Simulation summary

According to ωB97M-V//ωB97X-D3(BJ), the gas-phase dissociation MoCp(allyl)⁻ → MoCp⁻ + allyl (remark: not checked against measurements; a ground state's spin is unsure) has a reaction energy for dissociation at 0 K of 3.49 eV.

According to PBE0-D3(BJ), gaseous AlMe3(CO) has a d_min(Al-C), central atom to ligand of 1.973 Å, a max. Al-C bond length (central atom to ligand) of 2.212 Å, an IAO partial charge of the central Al atom of 0.98 e and a net Bader charge on the Al center of 2.33 e.